{"compound": "Hf3SSe7Zr", "space_group": "#156", "system": "bismuth substituting for selenium (site 7 of 7), 1/21 substitution", "method": "HSE06+D3(BJ)", "calculated gap between filled and empty levels [eV]": 0.000}
{"compound": "rhombohedral BiFeO3", "space_group": "R3c", "system": "Pd substituting for Fe, 1 in 6", "method": "DFT (PBEsol)", "calculated gap between filled and empty levels [eV]": 0.000}